Task: estimate the rev-vdW-DF2 result for the reaction CHC(CF3)(O)O* → CF3C(O)O* + CH* on Ir(100) (remark: not checked against measurements).
Answer: ΔEr (each adsorbed species calculated separately) -1.18 eV